First-principles data

Q: What does r2SCAN+rVV10 give for AgAl5Te8 (P-42m)?
A: The static dielectric constant for point-charge screening is 9.5.

Q: What does r2SCAN give for Ra2AgScO4 (P4/mmm)?
A: The static dielectric constant for point-charge screening is 18.0.

Task: estimate the r2SCAN result for RbAsO2 (Pbcm).
Answer: static dielectric constant for point-charge screening 6.5

Task: estimate the r2SCAN+rVV10 result for MgBe₄Te₅ (P3m1, trigonal).
Answer: static dielectric constant for point-charge screening 8.2

Task: estimate the r2SCAN result for chalcopyrite zinc silicon arsenide (I4̄2d, tetragonal).
Answer: static dielectric constant for point-charge screening 12.6

Task: estimate the r2SCAN result for BaSrV4N8 (P-31m).
Answer: static dielectric constant for point-charge screening 17.5

Task: estimate the r2SCAN result for Si₂BP (I4̄2d, tetragonal).
Answer: static dielectric constant for point-charge screening 11.8

Task: estimate the r2SCAN result for Sr₂Hf₃S₈ (C2/m, monoclinic).
Answer: static dielectric constant for point-charge screening 16.9

Q: What does r2SCAN give for LiCu₂TaSe₄ (P4̄2m, tetragonal)?
A: The static dielectric constant for point-charge screening is 5.7.

Q: What does r2SCAN+rVV10 give for ZrSnI6 (P-31c)?
A: The static dielectric constant for point-charge screening is 12.0.

Q: What does r2SCAN+rVV10 give for CaIn₂Se₄ (Cccm, orthorhombic)?
A: The static dielectric constant for point-charge screening is 13.7.

Task: estimate the r2SCAN+rVV10 result for CuAlTeS (Cc).
Answer: static dielectric constant for point-charge screening 9.5

Q: What does r2SCAN+rVV10 give for barium disulfide (BaS₂) (C2/c, monoclinic)?
A: The static dielectric constant for point-charge screening is 9.1.

Q: What does r2SCAN give for SrZn(SeO₃)₂ (P2₁/c, monoclinic)?
A: The static dielectric constant for point-charge screening is 7.3.

Q: What does r2SCAN give for Be₂SnGeAs₄ (I4̄, tetragonal)?
A: The static dielectric constant for point-charge screening is 12.8.

Task: estimate the r2SCAN result for La₂OSe₂ (P2₁/c, monoclinic).
Answer: static dielectric constant for point-charge screening 20.1

Q: What does r2SCAN+rVV10 give for barium trisulfide (BaS₃) (P4̄2₁m, tetragonal)?
A: The static dielectric constant for point-charge screening is 11.1.

Q: What does r2SCAN give for BaZrN2 (P4/nmm)?
A: The static dielectric constant for point-charge screening is 29.6.

Task: estimate the r2SCAN result for cesium pentafluorotellurate(IV) (CsTeF₅) (Pnma, orthorhombic).
Answer: static dielectric constant for point-charge screening 6.0

Q: What does r2SCAN+rVV10 give for ZnBe₂Te₃ (Cc, monoclinic)?
A: The static dielectric constant for point-charge screening is 9.0.

Q: What does r2SCAN+rVV10 give for Cu₆TaNbTe₈ (P4̄m2, tetragonal)?
A: The static dielectric constant for point-charge screening is 9.5.

Task: estimate the r2SCAN+rVV10 result for Cu₂MgSnTe₄ (I4̄2m, tetragonal).
Answer: static dielectric constant for point-charge screening 13.5

Q: What does r2SCAN give for monocalcium aluminate (CaAl₂O₄) (P2₁/m, monoclinic)?
A: The static dielectric constant for point-charge screening is 9.8.

Task: estimate the r2SCAN+rVV10 result for rubidium metatitanate (Rb₂TiO₃) (Cmce, orthorhombic).
Answer: static dielectric constant for point-charge screening 7.3